First-principles data

Crystal  Symmetry  Theory  Remark  Enthalpy of mixing ΔH_mix from the I-4m2 end members InSb and InAs [meV/atom]
tetragonal ordered InSb0.5As0.5  I-42d  PET-MAD-S 1.6 (machine-learned potential)  doubtful: the cell and its end members may not have kept one structure  -9.731
In4SbAs3  I-42m  RPBE+D3  doubtful: it includes the strain energy of another functional's geometry  8.531